## chalcopyrite AlCuTe2
TASK results
calculated excess of the least direct gap over the band gap in TASK: 0.04 eV

## Er4O24RbTa2TlW4 (P-1)
PBE0 results
static permittivity: 8.8

## (001)-oriented O4Rb4Sn surface (P21/c)
r²SCAN results
surface energy: 0.28 J/m²

## Ca3Pb6ThTl2 (P-3m1)
r2SCAN+rVV10 results
bulk modulus: 43 GPa

## P3PaSr2 (Immm)
DD-RSH-CAM with spin-orbit coupling results
calculated excess of the least direct gap over the band gap by DD-RSH-CAM: 0.38 eV

## TlAgCd2Te4 (Pmn21), temperature: 300, bands: hse06, carriers: electrons, doping: 19
AMSET without the carriers' screening of phonons (r2SCAN's bands fitted to HSE06's, with spin-orbit coupling) results
Seebeck coefficient with 10¹⁹ electrons per cm³ at 300 K by AMSET: -60 μV/K
peak power factor with electrons at 300 K by AMSET: 3.8 μW/(cm K²)
peak power factor with electrons at 300 K by AMSET along the best axis: 4.2 μW/(cm K²)
ratio of the best axis's peak power factor with electrons at 300 K by AMSET to the worst axis's at that doping: 1.2
peak figure of merit with electrons at 300 K for an assumed lattice: 0.11

## IrO4V (C2/m)
r2SCAN+U results
shear modulus: 54 GPa
Young's modulus: 149 GPa

## W3N2 (R-3m)
vdW-DF-cx results
net moment: 0.00 μB per atom

## PKU-5 (Al4B6O15)
r2SCAN, quasi-harmonic to first order results
mean linear thermal expansion at 300 K by r2SCAN: 4.1 10⁻⁶/K
mean linear thermal expansion from 300 to 1000 K by r2SCAN: 5.9 10⁻⁶/K
mean Grüneisen parameter at 300 K by r2SCAN: 0.54
thermal pressure coefficient at 300 K by r2SCAN: 1.24 MPa/K

## anti-Ruddlesden-Popper OSb2Sr4 (I4/mmm)
r2SCANh results
net moment: 0.00 μB per atom

## CaCrFKO4 (C2/c)
r²SCAN results
calculated least direct gap: 3.28 eV

## Ge2O7Tl6 (P-3)
HSE06 with spin-orbit coupling results
calculated band gap: 2.16 eV

## AsS3Sc4 (I4/mmm)
r²SCAN results
density: 3.94 g/cm³
energy above competing phases: 8 meV/atom
states at Fermi level: 0.45 per eV per atom

## HgK2O4Si (I-4)
r²SCAN results
volume: 15.9 Å³ per atom

## O3PtSn (R-3)
r2SCAN+rVV10 results
bulk modulus: 41 GPa

## PdCd (P4/mmm), spin-orbit: if heavy
phonons alone in r2SCAN, at 300 K results
phonon-limited resistivity at 300 K in r2SCAN, with any correction for spin-orbit coupling: 3.27 μΩ cm
mean free path of electrons at 300 K in r2SCAN, with any correction for spin-orbit coupling: 38.0 nm

## As3Fe4Tb (C2/m)
r²SCAN results
density: 7.41 g/cm³
energy above competing phases: 115 meV/atom
states at Fermi level: 0.36 per eV per atom

## (10-12)-oriented B2C4W5 surface (P63/mmc)
r²SCAN results
surface energy: 3.94 J/m²

## ordered Mg0.5Zn0.5S (P-4m2)
HSE results
volume: 21.3 Å³ per atom

## Sc3Se4 (C2/m)
r2SCAN+rVV10 results
density: 4.74 g/cm³
energy above competing phases: -11 meV/atom
cohesive energy: 5.33 eV/atom
states at Fermi level: 0.33 per eV per atom

## GaO6ScTe (P42nm)
HSE results
calculated band gap: 3.82 eV

## B2InIr5Lu2 (Cmmm)
Meep, on r2SCAN results
contrast of the mask's dense lines: 97.2 %
mask's difference in best focus between two pitches: 5.6 nm

## InNb4Zr2 (I4/mmm)
anisotropic Eliashberg theory in PBEsol results
superconducting temperature by anisotropic Eliashberg theory: 10.2 K

## Cu2Li3NaSn2 (R3m)
r2SCAN, from the optical spectrum results
plasma energy of the free electrons: 6.11 eV